Q: What does HSE12s give for gold (R-3m, #166) (remark: doubtful: it includes the strain energy of another functional's geometry)?
A: The energy relative to fcc is 13.50 meV atom⁻¹.